Simulation summary

[r2SCAN+rVV10 with HSE06 band edges] I41/amd GdVO4(100)/Pnma Cd2GeAs4(100) heterojunction (remark: 4f levels left out): valence offset (film less substrate) = -3.48 eV, conduction offset (film less substrate) = 0.25 eV
[r2SCAN+rVV10 with HSE06 band edges] Pm-3m PbTiO3(110)/R-3m Bi2Te3(0001) heterojunction: valence offset (film less substrate) = -0.59 eV, conduction offset (film less substrate) = 2.02 eV
[r2SCAN+rVV10 with HSE06 band edges] Pnma CaTiO3(001)/Pbca ZnAs(010) heterojunction: valence offset (film less substrate) = -3.20 eV, conduction offset (film less substrate) = -0.18 eV
[r2SCAN+rVV10 with HSE06 band edges] F-43m ScPdSb(110)/Pbca ZnAs(010) heterojunction: valence offset (film less substrate) = 0.46 eV, conduction offset (film less substrate) = -0.05 eV